Simulation summary

GaAl4N2P3 [I-4m2], -0.8% biaxial strain in the (001) plane by DFT (PBEsol) (remark: without LO-TO splitting) => highest phonon wavenumber at q = 0 (without LO–TO splitting) 586 cm-1
Sr4N2HI [R-3m] by DFT (r2SCAN) (remark: without LO-TO splitting) => highest phonon wavenumber at q = 0 (without LO–TO splitting) 752 cm-1
NbRh3Al2 [P4/mmm] by SevenNet-0 (machine-learned potential) (remark: without LO-TO splitting) => highest phonon wavenumber at q = 0 (without LO–TO splitting) 383 cm-1
WRu2Zn [Fm-3m], at 7.5 GPa by PET-OMat-S (machine-learned potential) (remark: without LO-TO splitting) => highest phonon wavenumber at q = 0 (without LO–TO splitting) 248 cm-1
Ra3SrTe4 [Cmmm] by DFT (PBEsol) (remark: without LO-TO splitting) => highest phonon wavenumber at q = 0 (without LO–TO splitting) 110 cm-1
In2AsN [P4/mmm] by DFT (r2SCAN) (remark: without LO-TO splitting) => highest phonon wavenumber at q = 0 (without LO–TO splitting) 261 cm-1
Ti2CN4 [P-3m1], on the lattice of Hf2CN4 by DFT (PBEsol) (remark: without LO-TO splitting) => highest phonon wavenumber at q = 0 (without LO–TO splitting) 1946 cm-1
Sr2AlNbO6 [I4/m] by MACE-MPA-0 (machine-learned potential) (remark: without LO-TO splitting) => highest phonon wavenumber at q = 0 (without LO–TO splitting) 792 cm-1